Simulation summary

When a neutral Fe vacancy (V_{Fe}) (site 1 of 3) in tetragonal CrFe5Al4 (space group P4/mmm) (supercell size: 40 atoms) is calculated with DFT (PBEsol), the mean outward NN displacement Δr around the defect is -0.033 Å and the maximum host-atom displacement is 0.061 Å.
We ran r2SCAN meta-GGA on a neutral Hf-on-Sc antisite (Hf_{Sc}) in hexagonal Sc2HfB6 (space group P6/mmm) (supercell size: 27 atoms) and found that its mean outward NN displacement Δr around the defect is -0.002 Å and its maximum host-atom displacement is 0.004 Å.
When a neutral Bi-on-Te antisite (Bi_{Te}) in tetragonal La2BiSbTe2 (space group P-4m2) (supercell size: 24 atoms) is calculated with r2SCAN meta-GGA, the mean outward NN displacement Δr around the defect is 0.049 Å and the maximum host-atom displacement is 0.075 Å.
We ran r2SCAN meta-GGA on a neutral In-on-As antisite (In_{As}) (site 1 of 4) in monoclinic InGa5P2As4 (space group Cm) (supercell size: 36 atoms) and found that its mean outward NN displacement Δr around the defect is 0.121 Å and its maximum host-atom displacement is 0.163 Å.
When a neutral Sb vacancy (site 5 of 7) in In3Ga2Al2Sb7 (space group Cm) (42-atom cell) is calculated with r2SCAN meta-GGA, the mean outward NN displacement Δr around the defect is -0.385 Å and the maximum host-atom displacement is 0.591 Å.
When a neutral Sb vacancy (V_{Sb}) in monoclinic SrAuSbSe3 (space group P2_1/m) (supercell size: 24 atoms) is calculated with r2SCAN meta-GGA, the mean outward NN displacement Δr around the defect is 0.023 Å and the maximum host-atom displacement is 0.285 Å.
When a neutral Ti-on-Ni antisite in HfTiNi2Cu2In2 (space group P-4m2) (32-atom cell) is calculated with r2SCAN meta-GGA, the mean outward NN displacement Δr around the defect is 0.019 Å and the maximum host-atom displacement is 0.101 Å.
When a neutral Mo vacancy (Vac_{Mo}) (site 1 of 2) in trigonal Mo2V2S3Te5 (space group P3m1) (supercell size: 36 atoms) is calculated with rVV10, the mean outward NN displacement Δr around the defect is 0.034 Å and the maximum host-atom displacement is 0.228 Å.